Computed values

alpha-SnS (Pnma), (110) surface, 5.7 Å film | rev-vdW-DF2 (remark: doubtful: it includes the strain energy of another functional's geometry) | specific surface energy 0.57 J m⁻²